DFT results

Crystal	Symmetry	Case	Method	Remark	Electron affinity [eV]
Se<sub>2</sub>Te	C2	freestanding sheet, 5 layers	HSE06+D3	-	3.7
LaMgNO	Pca2<sub>1</sub>	(100) surface plane, 11.4 Å film	PBEsol	-	2.0
In<sub>2</sub>S<sub>3</sub>Si	P-1	freestanding sheet, 1 layer	LDA	-	2.9
BiKSeTe	R3m	(11-20) surface plane, 6.6 Å film	r2SCAN+D4	-	3.3
Zn2ZrF8	C2/m	(110) surface, 11.2 Å film	vdW-DF3-opt2	-	4.4
Al<sub>2</sub>Ga<sub>3</sub>N<sub>2</sub>Sb<sub>3</sub>	Cm	(010) surface plane, 3.8 Å film	PBEsol	-	3.7
Ca2BN2Cl	Pnma	(001) surface, 13.4 Å film	TASK	-	1.1
ClI<sub>2</sub>Rh	-	Se<sub>I</sub> in a sheet, 1 in 16	r2SCAN	-	5.2
Cl<sub>6</sub>HfLi<sub>2</sub>	-	S<sub>Cl</sub> in a sheet, 1 in 24	HSE06	-	6.0
ordered GaSe<sub>0.5</sub>S<sub>0.5</sub>	-	neutral Se<sub>Ga</sub> (next to 1 Ga, 1 S and 2 Se) in a sheet, 32-atom cell	r2SCAN	doubtful	5.1
I<sub>2</sub>PdSe	P-1	(010) surface plane, 19.0 Å film	MGGAC	-	5.9
Cs<sub>2</sub>H<sub>4</sub>Ni	I4/mmm	(100) surface plane, 6.1 Å film	PBEsol	-	1.4
HfS<sub>6</sub>Zr<sub>2</sub>	P-31m	freestanding sheet, 3 layers	r2SCAN+D3(BJ)	-	5.3
I<sub>2</sub>S<sub>2</sub>Ti	P-1	freestanding sheet, 1 layer	rVV10	-	5.2
InAsO4	I41/amd	(110) surface, 9.7 Å film	HSEsol	-	5.5
BrH<sub>3</sub>O	-	freestanding sheet	MS-B86bl	doubtful	2.4
MgCd2ZnS4	R3m	(11-20) surface, 4.0 Å film	HISS	-	3.3
BaV2O6	C2/m	(010) surface, 7.5 Å film	HISS	-	3.2
ordered In<sub>0.4</sub>Ga<sub>0.2</sub>Al<sub>0.4</sub>As	C2	(100) surface plane, 18.5 Å film	r2SCAN	-	3.6
SrLaAgSTe2	Cmcm	(010) surface, 7.2 Å film	PBEsol	-	3.0
SiS	Cmc21	sheet, 2 layers	LDA	-	5.0
double perovskite Ba<sub>2</sub>CaO<sub>6</sub>W	Fm-3m	(110) surface plane, 11.8 Å film	r2SCAN	-	2.1
Br<sub>2</sub>I<sub>2</sub>In<sub>2</sub>Sn	C2/m	(001) surface plane, 15.0 Å film	HSE06	-	3.0
In<sub>2</sub>Se	P6<sub>3</sub>/mmc	(0001) surface plane, 5.6 Å film	r2SCAN	-	3.5